Crystal & Symmetry & System & Functional & Remark & Result \\
\hline
TaBeSi & P63/mmc & - & DFT-LDA & - & mean density of states in a window of roughly ±0.2 eV centred on EF 0.312 states/eV per atom; VRH shear modulus G 130.1 GPa; modulus of elasticity (Hill average) 320.7 GPa; elastic tensor component C11 372.5 GPa; elastic tensor component C12 120.7 GPa; elastic tensor component C13 120.3 GPa \\
AlB2-type NbB2 & - & (11-20) plane strained biaxially by -1% & PBE+SOC & - & mean density of states in a window of roughly ±0.2 eV centred on EF 0.330 states/eV per atom; average vF 8.306 10⁵ m/s \\
InAu2Sb & P-6m2 & - & optB88-vdW & - & mean density of states in a window of roughly ±0.2 eV centred on EF 0.381 states/eV per atom; average vF 8.953 10⁵ m/s \\
ThCr2Si2-type Ir2YSi2 & - & - & GGA-PBE & - & mean density of states in a window of roughly ±0.2 eV centred on EF 0.340 states/eV per atom \\
TiWC2 & Pmm2 & - & GGA-PBE & - & mean density of states in a window of roughly ±0.2 eV centred on EF 0.822 states/eV per atom; average vF 2.655 10⁵ m/s \\
MnP-type NiSi & Pnma & - & GGA-PBEsol & - & mean density of states in a window of roughly ±0.2 eV centred on EF 0.254 states/eV per atom \\
NbVC & P3m1 & - & DFT-LDA & - & mean density of states in a window of roughly ±0.2 eV centred on EF 0.621 states/eV per atom; average vF 2.343 10⁵ m/s \\
alpha-Zr & - & - & DFT-LDA & - & mean density of states in a window of roughly ±0.2 eV centred on EF 1.032 states/eV per atom; average vF 3.378 10⁵ m/s \\
D022 Al3Hf & - & - & r²SCAN & - & mean density of states in a window of roughly ±0.2 eV centred on EF 0.293 states/eV per atom; average vF 7.017 10⁵ m/s; ħω_p (directional average) 5.021 eV; in-plane Drude plasma frequency 5.143 eV; ħω_p,c 4.768 eV; product of resistivity and electron mean free path, averaged over directions 15.14 10⁻¹⁶ Ω m² \\
rock-salt CdO & - & pressurized to 2 GPa & GGA-PBE & - & mean density of states in a window of roughly ±0.2 eV centred on EF 0.036 states/eV per atom \\
Mo3TiN4 & Pm-3m & - & vdW-DF-cx & doubtful & mean density of states in a window of roughly ±0.2 eV centred on EF 0.730 states/eV per atom \\
LiScGe & P63mc & - & optB86b-vdW & - & mean density of states in a window of roughly ±0.2 eV centred on EF 0.230 states/eV per atom \\